DFT results

Compound	System	Functional	Remark	Direct non-radiative multiphonon capture cross-section for holes at 300 K, defect initially in charge state 0 [cm²]
ferroelectric orthorhombic hafnium oxide	silicon-for-hafnium substitution, net spin 1 μB at charge +1 and 0 μB at charge 0	HISS + one-dimensional multiphonon theory with HSE06 coupling	the carrier changes its orbital on the way; from an extrapolated curve; near or past the s-wave limit, so it only shows fast capture; such values missed their lab check badly, and real capture can be far faster	1.5e-14